SrAgLiGe₂ in I4̄m2, no. 119 was studied in PET-OMat-S (machine-learned potential), where its bulk modulus equals 46 GPa.
Cd₂ZrO₄ in Pbam, no. 55 was studied in PBEsol, where its bulk modulus equals 121 GPa.
PbCd3Se2S2 in C2 was studied in SevenNet-0+D3(BJ) (machine-learned potential), where its bulk modulus equals 43 GPa.
Within PET-OMat-S (machine-learned potential), Hg₃Se₂Te in Pmm2, no. 25 is found to have a bulk modulus of 38 GPa.
Within PET-MAD-S 1.6 (machine-learned potential), Sn₂GeSi₆C in Cm, no. 8 is found to have a bulk modulus of 82 GPa.
Cs3Ag3As2 in R-3m was studied in PBEsol, where its bulk modulus equals 22 GPa.
Ca₂MgNBi in P4/mmm, no. 123 was studied in PBEsol, where its bulk modulus equals 64 GPa.
Within PBEsol, Ge₁₁C in P3m1, no. 156 is found to have a bulk modulus of 75 GPa.